Simulation summary

When an O atom (bonded to 1 In, 2 Ga and 1 Zn at 1.91 to 2.33 Å) in amorphous InGaZnO₄ (a-InGaZnO₄) (no defects, quench #1) is calculated with r²SCAN (remark: such values missed their lab check; a learned potential made the glass), the quadrupole coupling C_Q of ¹⁷O is -3.00 MHz and the field-gradient asymmetry η is 0.53.